Calculated properties

Cd7Ge (P4/mmm)
functional: r²SCAN
cell volume per atom: 21.6 Å³ per atom

MnFe (Pm-3m, no. 221)
functional: BLYP
DOS near EF (about ±0.2 eV): 1.148 states/eV per atom
mean carrier speed at the Fermi energy: 3.238 10⁵ m/s
degree of spin polarisation around EF: 47.68 %
maximum spin magnetic moment on a single atom: 1.867 Bohr magnetons

HfNb4C2N3 (R3m)
functional: PBEsol
cell volume per atom: 10.9 Å³ per atom

Mg4GaSb (R-3m, no. 166)
functional: PET-OMAD-S (machine-learned potential)
bulk modulus K: 44 GPa

ScPb2SbO6 (P4/mmm, no. 123), (100) plane strained biaxially by +2.4%
functional: MACE-MPA-0 (machine-learned potential)
E_strained − E_unstrained: 12.40 meV per atom
avg. in-plane stress (+ = tension): 5.757 GPa

HfZrGe2O8 (I-4, no. 82), -1.5% uniaxial strain parallel to [110]
functional: LDA
theoretical minimum direct band gap: 3.877 eV

Pb4HgSeTe4 (R3m)
functional: PBE
average electron effective mass: 0.25 m0

ordered SnS1.25Se0.75 (Cm, no. 8)
functional: LDA
remark: doubtful
directionally averaged hole effective mass (harmonic mean): 0.695 m0

ordered AlTe0.5Se0.5 (P63mc, no. 186)
functional: HSE06@PBE
theoretical minimum direct band gap: 2.015 eV

SbGa2N3 (P3m1, no. 156)
functional: LDA
theoretical energy gap: 0.00 eV

RuNbO4 (Cmmm, no. 65)
functional: PBE
DOS near EF (about ±0.2 eV): 0.566 states/eV per atom
degree of spin polarisation around EF: -44.78 %
maximum spin magnetic moment on a single atom: 0.624 Bohr magnetons

W3Re (P2/m), +2% biaxial strain in the (001) plane, other dimensions held
functional: PBE
theoretical energy gap: 0.00 eV
experimental value: unstrained W3Re (A15, Pm-3n): band gap 0 eV (a metal, no gap)

CaCdBr4 (C2/m)
functional: PBE+D3(BJ)
bulk modulus K: 17 GPa

ordered Sc0.5Ga0.5N (R-3m, no. 166), +3% [11-20] uniaxial strain, lateral dimensions fixed
functional: LDA
directionally averaged hole effective mass (harmonic mean): 0.590 m0

Li4EuPt (Pmma)
functional: PBE+U
magnetic moment: 0.00 μB/atom

ZrGeSi2O8 (P1)
functional: rigid-ion Morse (force field)
Hill shear modulus: 18.89 GPa
VRH Young's modulus: 31.87 GPa
max. Γ phonon freq. (computed cell): 1060 cm-1
energy difference ΔE with respect to the C2 arrangement having 100% dissimilar-atom pairs: -7.166 meV per atom

TaW (Cmmm, no. 65)
functional: r²SCAN
DOS near EF (about ±0.2 eV): 0.733 states/eV per atom
mean carrier speed at the Fermi energy: 6.474 10⁵ m/s

ordered Cd0.5Zn0.5O (P3m1, no. 156), under 10 GPa
functional: PBE+U
remark: without LO-TO splitting
highest Γ-point phonon frequency: 592 cm-1

Na4Mn2O5 (Fddd, no. 70)
functional: PBE+U
formation energy from the elements: -1.89 eV atom⁻¹

ordered Ge0.75Si0.25 (P-4m2, no. 115), +4.5% [100]/[001] shear strain
functional: Tersoff (force field)
E_strained − E_unstrained: 9.402 meV per atom
σ_shear: 3.039 GPa

MgZnTe2 (P3m1)
functional: r²SCAN
remark: doubtful: it includes the strain energy of another functional's geometry
formation energy from the elements: -0.79 eV atom⁻¹

TiTa3Co8 (P-4m2, no. 115), (001) plane strained biaxially by -1%
functional: PET-OMat-S (machine-learned potential)
E_strained − E_unstrained: 2.811 meV per atom
avg. in-plane stress (+ = tension): -3.636 GPa

gadolinium oxyselenide (P-3m1, no. 164), +0.75% uniaxial strain parallel to [0001]
functional: SevenNet-l3i5+D3(BJ) (machine-learned potential)
remark: without LO-TO splitting
highest Γ-point phonon frequency: 410 cm-1

PtCoOSe (R3m), +1.6% biaxial strain in the (0001) plane
functional: PBEsol
mean carrier speed at the Fermi energy: 3.340 10⁵ m/s
E_strained − E_unstrained: 4.037 meV per atom
avg. in-plane stress (+ = tension): 3.418 GPa

BaSrHfSnO6 (P4/nmm, no. 129)
functional: PBEsol
D_calc: 7.376 g/cm^3
mean NN distance: 2.221 Å
cell parameter a: 5.830 Å
lattice parameter c: 8.187 Å

BAl2As3 (P3m1)
functional: GW (G0W0 from PBE)
theoretical energy gap: 1.05 eV

fluoroperovskite cesium calcium fluoride, (001) plane strained biaxially by +2%
functional: GW (G0W0 from PBE)
theoretical minimum direct band gap: 10.37 eV

Pt4Pd (R-3m, no. 166), (0001) plane strained biaxially by +0.8%
functional: EAM (force field)
cell volume per atom: 15.0 Å³ per atom

karelianite (vanadium sesquioxide)
functional: PBEsol
remark: doubtful
DOS near EF (about ±0.2 eV): 0.304 states/eV per atom
degree of spin polarisation around EF: 18.85 %

LaInO2Se (P2/m, no. 10), under 10 GPa
functional: PBEsol
cell parameter a: 4.926 Å
length of lattice vector b: 3.396 Å
lattice parameter c: 5.415 Å
D_calc: 6.898 g/cm^3
mean NN distance: 2.275 Å
average of the 2 shortest interatomic distances from the La site: 2.193 Å

bismuth oxychloride (P4/nmm, no. 129), at the lattice parameters of YOCl
functional: vdW-DF-cx
directionally averaged hole effective mass (harmonic mean): 0.840 m0

Ti2W2AlC3 (P3m1, no. 156), (0001) plane strained biaxially by +1%
functional: PET-OMat-S (machine-learned potential)
E_strained − E_unstrained: 3.169 meV per atom
avg. in-plane stress (+ = tension): 4.117 GPa